First-principles data

Crystal	Space group	Case	measured	Theory	Formation energy from the elements [eV atom⁻¹]
CsPb2BiF8	P-3m1	-	-	HSE	-2.45
Ir2NpGe2	I4/mmm, No. 139	-	-	r²SCAN	-0.71
LuOs2	P63/mmc	-	-	LDA	-0.35
ZrNiPr2O6	P2_1/c, No. 14	-	-	r2SCAN+U	-3.25
ZrHfSe2S2	P3m1, No. 156	-	-	r2SCAN+rVV10	-1.68
BaZn2As2	P-3m1	-	-	GGA-PBE	-0.66
Fe2KCsO4	I-4, No. 82	-	-	r²SCAN	-1.77
Cd2SrGe2	I4/mmm, No. 139	-	-	r²SCAN	-0.36
KAuF4	P4/mcc	-	-	r²SCAN	-1.92
Fe4KRbS6	Amm2, No. 38	-	-	r²SCAN	-0.92
Zr3Cd	P4/mmm	-	-	r2SCAN+rVV10	-0.09
Al9Mo	P6_3/m, No. 176	-	-	r²SCAN	0.06
SrCaSb	I4/mmm	no spin	-	r²SCAN	-1.12
Co2BaO4	P2_1, No. 4	-	-	r2SCAN+U	-1.71
RbNaN6	C2/c, No. 15	-	-	r²SCAN	-0.13
La4IBrCl4	Cm, No. 8	-	-	r2SCAN+rVV10	-2.06
ZnNa2Ge	Cmcm, No. 63	-	-	r²SCAN	-0.20
BeRh2Mn	P4/mmm, No. 123	-	-	GGA-PBE	-0.41
InAu3	P6_3/mmc, No. 194	-	-	r²SCAN	-0.13
TbLu3C2F2	R3m	-	-	r²SCAN	-1.84
NbBr5 (niobium pentabromide)	C2/m, No. 12	-	NbBr5 (monoclinic): formation enthalpy = -0.96 eV/atom (298 K)	r²SCAN	-1.03
PbNi2Lu	Fm-3m, No. 225	-	-	r²SCAN	-0.26
LaAgOTe	P4/nmm	-	-	r2SCAN+rVV10	-2.13
Co4Ga4Ge	R-3m	-	-	r²SCAN	-0.14